Within ωB97X-D3(BJ), gaseous CClI3⁻ (doublet, anion of: chlorotriiodomethane) is found to have a max. bond angle I-C-I of 110 °.